DFT results

| Formula | System | Functional | Remark | Bulk-to-segregation-site energy difference for the solute, substitutional in bulk RuAl as reference (negative = exothermic segregation) [eV] |
|---|---|---|---|---|
| substitutional Al at the Ru site of the Σ5 (310)[001] symmetric tilt grain boundary in CsCl-type RuAl | substituting for Ru 1.7 Å from the boundary plane, one antisite atom per 0.84 nm² | DFT (r2SCAN) | not checked against measurements | 0.06 |